First-principles data

Calculations on C9H16O4 (space group C2/c) with r²SCAN+rVV10 yield a nearest neighbours (H–O) of 1.01 Å, a nearest neighbours (C–H) of 1.09 Å and a nearest neighbours (C–O) of 1.23 Å.
Calculations on C12H14N2O (space group P-1) with r²SCAN+rVV10 shifted to the HSE06 gap yield a refractive index at long wavelengths of 1.81, an electronic permittivity of 3.29, a refractive index at 589 nm of 1.94, a birefringence at long wavelengths of 0.507, a birefringence at 589 nm of 0.650 and an onset of direct absorption at 1 per μm of 2.24 eV.
Calculations on BaCaAu4In2 (space group R-3m) with r²SCAN yield a states at Fermi level with spin-orbit coupling of 0.48 per eV per atom.
Calculations on Pd5AgZn6 (space group Cmmm) with r²SCAN yield a reflectance (450 nm) of 45 %, a reflectance (550 nm) of 57 %, a reflectance (633 nm) of 68 % and a reflectance (650 nm) of 70 %.
Calculations on CoNi9Rh2 (space group P4/mmm) with r²SCAN yield a states at the Fermi level per eV per atom of its element (Co 3d) of 0.80, a states at the Fermi level per eV per atom of its element (Ni 3d) of 0.94 and a states at the Fermi level per eV per atom of its element (Rh 4d) of 0.91.
With r²SCAN+rVV10, we obtain for TlTcH2Cl8 (space group C2/m) a sizes of spin moments (with spin-orbit coupling, Tl) of 0.17 μB and a sizes of spin moments (with spin-orbit coupling, Tc) of 1.77 μB.
With r²SCAN+rVV10, we obtain for Na3PaNp2Se6 (space group C2/m) an electrons per atom (filled shells, Pa 6d) of 2.4, an electrons per atom (filled shells, Pa 5f) of 1.9, a band centre from the Fermi level (filled shells, Pa 5f) of -1.25 eV, an electrons per atom (filled shells, Np 6d) of 2.0, an electrons per atom (filled shells, Np 5f) of 4.2 and a band centre from the Fermi level (filled shells, Np 5f) of -1.46 eV.
Calculations on KCoAu3(CN)6 (space group P312) with r²SCAN yield a gap slope with pressure of -66.8 meV/GPa, a computed gap slope with log volume of 1.20 eV, a computed least direct gap slope with log volume of 0.73 eV, a log moment slope with log volume of -0.01 and a hydrostatic bulk modulus of 17.9 GPa.
With r²SCAN+rVV10, we obtain for CaLa2HfAs4 (space group P2/m) a unscreened plasma energy of free electrons of 1.64 eV, a least unscreened plasma energy over polarisations of 1.48 eV, a lowest plasmon of 11.19 eV, a sunlight absorbed by an opaque piece of 62 %, a daylight through a 10 nm film of 39 % and a width of hyperbolic range of 0.00 eV.
Calculations on CuBr-IV (space group P4/nmm) with r²SCAN+rVV10 yield a mean Bader basin volume (Cu) of 13.3 Å³ and a mean Bader basin volume (Br) of 29.3 Å³.
With r²SCAN, we obtain for Nb2Ni3Cu (space group P63/mmc) a resistivity times mean free path along worst axis of 15.6 ×10⁻¹⁶ Ω m² and a spin polarisation of current of -9 %.
With r²SCAN, we obtain for Ca2Cu2In (space group C2/c) an absorption of a small sphere in water (400 to 700 nm) of 33 μm²/μm³ and an absorption of a small sphere in water (700 to 1350 nm) of 4.8 μm²/μm³.
With r²SCAN + SOC, we obtain for Zn3Mo2O9 (space group P21/m) a valence spin splitting of 0.00 meV, a valence spin splitting coefficient α of 0.00 eV Å, a conduction spin splitting of 0.00 meV and a conduction spin splitting coefficient α of 0.00 eV Å.
With r²SCAN+rVV10 shifted to the HSE06 gap, we obtain for ThGeS4 (space group I4_1/amd) a refractive index at 589 nm (across c) of 2.59 and a refractive index at 589 nm (along c) of 3.05.
In experiments on CaGeO3 (P-1), the density is 3.75 g/cm³ (wollastonite type) and the bulk modulus is 82 GPa (wollastonite). In experiments on CaGeO3 (perovskite, Pnma), the shear modulus is 109 GPa (isotropic aggregate). Calculations on CaGeO3 (space group P-1) with r²SCAN yield a shear modulus of 36.0 GPa, a Young's modulus of 92.8 GPa, a Poisson ratio of 0.29, a density of 3.96 g/cm³, a hydrostatic bulk modulus of 71.2 GPa and a universal anisotropy index of 1.2.
Calculations on Sr2MgIn3Sn4 (space group P-4m2) with r²SCAN yield a resistivity times mean free path along worst axis of 113 ×10⁻¹⁶ Ω m².
Calculations on CsAgMgBr4 (space group P2_1/m) with r²SCAN+rVV10 yield an electron density of states mass of 0.35 m_e, an effective density of conduction states at 300 K of 5.2e+18 per cm³, a distance to the next conduction band of 0.79 eV, a hole mass of 1.8 m_e, a hole density of states mass of 6.4 m_e and an effective density of valence states at 300 K of 4.1e+20 per cm³.
With r²SCAN, we obtain for Sc6GeS3 (space group P2_1/m) a formation energy of -1.46 eV/atom.
Calculations on YMnCrO5 (space group P2_1/c) with HSE06 yield a computed least direct gap of 1.74 eV.
Calculations on CaNiSb (space group I4_1md) with r²SCAN yield a states at Fermi level with spin-orbit coupling of 0.47 per eV per atom.
With HSE06, we obtain for Sr4Nb2O9 (space group Immm) a computed band gap of 4.36 eV.
Calculations on MgTi8O16 (space group P1) with r²SCAN+U yield an other spins edge below the valence band top of 2.78 eV and an other spins edge above the conduction band bottom of 0.07 eV.
With HSE06, we obtain for K4TlF5 (space group Immm) a computed band gap of 4.60 eV.
Calculations on La2PdAl3 (space group P6_3/mmc) with r²SCAN yield a plasma frequency of 3.32 eV, a rms Fermi velocity of 4.05 ×10⁵ m/s, a resistivity times mean free path of 19.7 ×10⁻¹⁶ Ω m², a lowest plasma frequency of 3.05 eV, a highest plasma frequency of 3.82 eV and a resistivity times mean free path along best axis of 14.6 ×10⁻¹⁶ Ω m².
With r²SCAN, we obtain for Ba4Pd2Ag5 (space group P2/m) a reflectance (450 nm) of 43 %, a reflectance (550 nm) of 45 %, a reflectance (633 nm) of 46 % and a reflectance (650 nm) of 47 %.
With r²SCAN, we obtain for WRh2Zn2 (space group Cmmm) an absorption of a small sphere in water (400 to 700 nm) of 11 μm²/μm³ and an absorption of a small sphere in water (700 to 1350 nm) of 3.9 μm²/μm³.
With r²SCAN, we obtain for HfPd2Zn (space group P4/mmm) a unscreened plasma energy of free electrons of 5.06 eV, a least unscreened plasma energy over polarisations of 4.39 eV, a lowest plasmon of 11.96 eV, a plasmonic quality −ε1/ε2 at 633 nm of 0.01, a sunlight absorbed by an opaque piece of 43 % and a daylight through a 10 nm film of 36 %.
Calculations on Cu2MnSiSe4 (space group Pmn2_1) with r²SCAN yield a field gradient Vzz (Cu) of -1.49 ×10²¹ V/m², a field gradient's asymmetry (Cu) of 0.83, a quadrupole coupling size (Cu) of 7.91 MHz, a highest NQR line (Cu) of 4.39 MHz, a field gradient Vzz (Mn) of 1.60 ×10²¹ V/m² and a field gradient's asymmetry (Mn) of 0.06.
Calculations on Ba4Mg(CN2)4F2 (space group P2_1/c) with r²SCAN + SOC yield a valence spin splitting of 0.00 meV, a valence spin splitting coefficient α of 0.00 eV Å, a conduction spin splitting of 0.00 meV and a conduction spin splitting coefficient α of 0.00 eV Å.
With r²SCAN+rVV10, we obtain for K2LiScP2 (space group Ibam) a mean electron effective mass of 1.80 m_e.
Calculations on Er2Ge2O7 (space group P41212) with r²SCAN yield a nearest neighbours (Ge–O) of 1.74 Å and a nearest neighbours (Er–O) of 2.20 Å.
Calculations on CuHgPaTe3 (space group P21/m) with r²SCAN shifted to the HSE06 gap + SOC yield a computed onset above band gap of 0.15 eV, an onset of direct absorption at 10 per μm of 1.40 eV, a direct absorption at 589 nm of 25 per μm and an efficiency of an ideal solar cell 0.5 μm thick by direct absorption of 20.8 %.